Calculated properties

bare Ru(0001) as against amorphous SiO2 with 4.1 × 10¹⁴ OH/cm², initial uptake of bis(1-dimethylamino-2-propoxo)copper with no inhibitor, under 10 Pa of precursor | transition-state theory on rev-vdW-DF2//r2SCAN+rVV10 (no better than guessing on published processes) (remark: this method missed its lab check on sticking probabilities; first steps on ideal surfaces, not a film's selectivity; one patch of a glass that a learned potential made; the slab has a lower form; this approach missed its lab check on selectivity; uptake on Ru(0001) may be too high) | log10 of the uptake selectivity for Ru(0001) over SiO2 (ratio of rates) at 150 °C: 0.0 | log10 of the uptake selectivity for Ru(0001) over SiO2 (ratio of rates) at 250 °C: 0.0 | log10 of the uptake selectivity for Ru(0001) over SiO2 (ratio of rates) at 350 °C: 0.0